Simulation summary

crystal	system	method	remark	cation–anion polar displacement along the film normal in cation plane 1 [Å]	cation–anion polar displacement along the film normal in cation plane 2 [Å]	cation–anion polar displacement along the film normal in cation plane 3 [Å]	cation–anion polar displacement along the film normal in cation plane 4 [Å]	cation–anion polar displacement along the film normal in cation plane 5 [Å]	cation–anion polar displacement along the film normal in cation plane 6 [Å]
MFM capacitor of tetragonal (P4mm) PbZr0.5Ti0.5O3 (001) with its Ir-terminated IrAl(001) top and bottom electrodes shorted	17 cation planes thick, ending in PbO, ordered alloy, CsCl-type IrAl strained to fit the film, abrupt single-domain model, planes counted from the interface that the polarization points away from	r2SCAN+rVV10	not checked against measurements; the electrode is strained by up to 5.7%	0.55	0.33	0.49	0.36	0.49	0.36